DFT results

r²SCAN predicts that the recoil ejection of N from the surface of clean (10-10) surface of AlN (kick 50° from the outward normal at a random open azimuth to the N atom, which has 3 N-Al bonds to the surface and is outermost, 0.93 nm² cell at 0 K) has a mean length of its N-Al bonds to the surface (before the kick) of 1.80 Å, a q_Bader of the kicked N (before the kick) of -2.31 e and an average QTAIM charge of the Al atoms directly bonded to it before the impulse of 2.37 e.